Calculated properties

cubic Mn₂FeAl (Fm-3m)
functional: PET-OMat-S (machine-learned potential)
remark: not the ground state
ΔH_f: -0.13 eV/atom

triclinic ZrTeSe (P1), 58% unlike-species pairs, P1 ordering
functional: BLYP
remark: doubtful: it includes the strain energy of another functional's geometry
ΔH_f: -0.90 eV/atom

Hf3Zr3Ge2Si (P-62m)
functional: BEEF-vdW
ΔH_f: -0.63 eV/atom

tetragonal Zr₅Se₄ (I4/m)
functional: LDA
remark: doubtful: it includes the strain energy of another functional's geometry
ΔH_f: -1.23 eV/atom

tetragonal MgScZn (P4/nmm)
functional: r²SCAN
ΔH_f: -0.18 eV/atom

tetragonal Rb₃OsS₄ (I4/mmm)
functional: PBEsol
ΔH_f: -0.52 eV/atom

AgAuAl2O4 (P-6m2)
functional: vdW-DF-C09
ΔH_f: -2.09 eV/atom

rhombohedral MgCd₂Sn₂Se₅ (R3m), 30% unlike-species pairs, R3m ordering
functional: optPBE-vdW
remark: doubtful: it includes the strain energy of another functional's geometry
ΔH_f: -0.63 eV/atom

orthorhombic NbWCu₂Al₄ (C222), ordered, space group C222
functional: PBEsol
ΔH_f: -0.10 eV/atom

hexagonal ZnHgSb (P6₃mc)
functional: HSE06
remark: doubtful: it includes the strain energy of another functional's geometry
ΔH_f: 0.17 eV/atom

CdPb3Se2Te2 (R3m)
functional: r²SCAN+rVV10
remark: doubtful: it includes the strain energy of another functional's geometry
ΔH_f: -0.56 eV/atom

NbFeBC (P4/nmm)
functional: HSE06
remark: doubtful: it includes the strain energy of another functional's geometry
ΔH_f: -0.20 eV/atom

tetragonal BaAl₂S₄ (I422)
functional: vdW-DF2
ΔH_f: -1.79 eV/atom

orthorhombic CaPdS₂O (Cmcm)
functional: r²SCAN
ΔH_f: -1.05 eV/atom

hexagonal La₃CuGeS₇ (P6₃)
functional: PET-OMat-S (machine-learned potential)
ΔH_f: -1.57 eV/atom

hexagonal SrCaPt₆In₄ (P6/mmm)
functional: HSE06
ΔH_f: -0.79 eV/atom

CrFe3 (P4/mmm)
functional: PBEsol
ΔH_f: 0.06 eV/atom

monoclinic ZrHfS₃Se (Cm)
functional: r²SCAN+D3(BJ)
ΔH_f: -1.80 eV/atom

Ni8N (Fm-3m)
functional: LAK
remark: doubtful: it includes the strain energy of another functional's geometry
ΔH_f: 0.14 eV/atom

BaCaSnAs2 (Cmc21)
functional: HSE06
ΔH_f: -0.98 eV/atom

trigonal CoAu₂Ga₂ (P3m1)
functional: PET-OMat-S (machine-learned potential)
ΔH_f: -0.07 eV/atom

orthorhombic Ce₄PdPtN₄ (Cmmm)
functional: PBEsol
ΔH_f: -1.39 eV/atom

monoclinic RuS₄ (C2/c)
functional: LDA
remark: doubtful: it relaxed to a cell whose proportions differ from the given one's by over 8%
ΔH_f: -0.13 eV/atom

cubic AuBiF₆ (Fm-3m)
functional: PBEsol
ΔH_f: -1.57 eV/atom

Ag2SnGeSi2P6 (P1), P1 order with 57% unlike pairs
functional: r²SCAN
ΔH_f: -0.07 eV/atom

rhombohedral ordered Sn₀.₄Ge₀.₆Te (R-3m)
functional: optPBE-vdW
remark: doubtful: it includes the strain energy of another functional's geometry
ΔH_f: -0.16 eV/atom

orthorhombic MgAg₂SnTe₃Se (Amm2), 42% unlike-species pairs, Cm ordering
functional: PET-OMat-S (machine-learned potential)
ΔH_f: -0.36 eV/atom

Pt5RuZn4 (P4/mmm)
functional: PBEsol
ΔH_f: -0.30 eV/atom

Ga5Al3N7As (P3m1)
functional: HSE06
remark: doubtful: it includes the strain energy of another functional's geometry
ΔH_f: -0.75 eV/atom

rhombohedral Ba₃PtO₄ (R-3c)
functional: PBEsol
ΔH_f: -1.99 eV/atom

hexagonal Ta₆FeAl₂ (P-62m)
functional: MACE-MPA-0 (machine-learned potential)
ΔH_f: -0.15 eV/atom

CsKTeSe (P3m1)
functional: PBEsol
ΔH_f: -0.88 eV/atom